Simulation summary

Crystal & Space group & Case & Theory & 3rd-order/2nd-order force ratio in percent for thermal displacements with classical statistics & 100 × τ_4ph⁻¹/τ_total⁻¹ for heat-carrying modes & Percentage contribution of tunneling to thermal conductivity \\
\hline
monoclinic TiGd₂O₅ & P2₁/c, No. 14 & evaluated at temperature T = 300 K & r²SCAN & 15 & 9 & 16 \\